Calculated properties

r2SCAN meta-GGA gives the Ta-Co-Ga compound TaCo4Ga3 (R-3m) a crystal density of 10.55 g/cm³, an E_compound − E_competing phases of 39 meV atom⁻¹, an energy of cohesion of 4.66 eV/atom and a DOS at EF of 0.40 per eV per atom.